low-cristobalite SiO2(101) (single-silanol coverage: 4.9 nm⁻²), band of the Si-O stretch of OH bonded to Si (mixed with the motion of the slab's own bonds; 4 modes per cell) at the reacting site after the step O-HfCl3* + glycol → O-HfCl2(OCH2CH2OH)* + HCl (earlier: HfCl4 binds at O-H and loses Cl as HCl), in-plane cell area of 1.6 nm²
functional: PBEsol
remark: another conformer than in r2SCAN+rVV10; the product may have lower forms
average length of the stretching bonds: 1.626 Å